DFT results

Compound & Symmetry & Case & Functional & Remark & Result \\
\hline
NbVAl6 & P4/mmm, No. 123 & - & r2SCAN-L & - & theoretical band gap 0.00 eV \\
GeTe2 & I4/mmm & - & DFT-LDA & doubtful & D(E) averaged from about 0.2 eV below to about 0.2 eV above E_F 0.440 states/eV per atom \\
ordered AlP0.25As0.75 & Pmm2, No. 25 & -3% uniaxial strain along [001] & r2SCAN meta-GGA & without LO-TO splitting & maximum zone-center phonon frequency (no LO-TO splitting) 426 cm⁻¹ \\
BaMg2P2O8 & R-3, No. 148 & - & DFT (PBEsol) & - & harmonic mean of the directional hole effective masses 2.064 m₀; polycrystalline shear modulus in the Voigt-Reuss-Hill approximation 52.02 GPa; Young's modulus (Voigt–Reuss–Hill average) 126.1 GPa; elastic tensor component C11 206.6 GPa; elastic tensor component C12 64.20 GPa \\